Calculated properties

LaGaSe3 (Pnma)
functional: r2SCAN
calculated density: 6.30 g/cm3
formation energy with respect to competing phases: 107 meV atom⁻¹
cohesion energy: 4.30 eV atom⁻¹

In8W7Se15S7 (R3)
functional: r2SCAN
calculated density: 6.15 g/cm3
formation energy with respect to competing phases: 22 meV atom⁻¹
cohesion energy: 4.31 eV atom⁻¹

Mg2GaSbO6 (R3)
functional: r2SCAN+rVV10
calculated density: 5.34 g/cm3
formation energy with respect to competing phases: -2 meV atom⁻¹
cohesion energy: 5.04 eV atom⁻¹

D022 titanium trialuminide
functional: r2SCAN
calculated density: 3.42 g/cm3
formation energy with respect to competing phases: 9 meV atom⁻¹
cohesion energy: 4.30 eV atom⁻¹
Fermi-level density of states: 0.39 per eV per atom
measured: density 3.36 g/cm³

Sc11V4O25 (P1)
functional: r2SCAN+U
calculated density: 4.16 g/cm3
formation energy with respect to competing phases: 36 meV atom⁻¹

Ir23Ge3O3 (P-1)
functional: r2SCAN
calculated density: 18.51 g/cm3
formation energy with respect to competing phases: 98 meV atom⁻¹
cohesion energy: 6.56 eV atom⁻¹
Fermi-level density of states: 0.69 per eV per atom

Ca4HfGeO8 (P21/m)
functional: r2SCAN
calculated density: 4.92 g/cm3
cohesion energy: 6.06 eV atom⁻¹

neodymium aluminate perovskite (R-3c)
functional: r2SCAN
calculated density: 6.86 g/cm3
formation energy with respect to competing phases: -74 meV atom⁻¹
measured: density 7030 kg/m³